DFT results

When a chemically disordered alloy of Zn(V<sub>0.25</sub>Rh<sub>0.75</sub>)<sub>2</sub>O<sub>4</sub> in Fd-3m is calculated with r2SCAN+U, the average vanadium–oxygen nearest-neighbour (NN) separation is 2.03 Å and the average rhodium–oxygen nearest-neighbour (NN) separation is 2.05 Å.